compound & system & method & remark & C 1s core-level shift relative to C bonded to 3 H and N in gas-phase Sn(NMe2)4 [eV] \\
\hline
hydroxylated monoclinic HfO2(-111), with 2.3 terminal OH and 2.3 bridging OH per nm² & C atom (in C6H18N3Sn; bonded to 3 H and N; one of 6 alike) of the adsorbed product of the step O-H* + Sn(NMe2)4 → O-Sn(NMe2)3* + HNMe2, coverage 0.76 per nm² & HSE06 ΔSCF on r2SCAN+rVV10 geometries & not checked against measurements; the product may have lower forms & -0.55 \\